## cation-ordered rocksalt Li3NbO4, Nb_Li
r²SCAN with HSE06 band edges results
remark: further charges may be stable
number of unpaired electrons in the -3 charge state: 1

## BiMg2O2(PO4) (space group #62), Bi_Mg, 4c (0.41, 0.25, 0.8)
r²SCAN with HSE06 band edges results
remark: further charges may be stable
(1+/1-) level relative to the valence band maximum: 4.14 eV
(1+/1-) level's depth below the conduction band minimum: 0.94 eV

## ZnSnSb2 (space group I-42d), neutral Sb vacancy, Sb-rich
r²SCAN+rVV10 results
E_form: 1.7 eV

## chalcopyrite LiAlTe2, Si_Al
DD-RSH-CAM results
(1+/0) level relative to the valence band maximum: 2.24 eV
(1+/0) level's depth below the conduction band minimum: 1.30 eV
(0/1-) level relative to the valence band maximum: 2.44 eV
(0/1-) level's depth below the conduction band minimum: 1.10 eV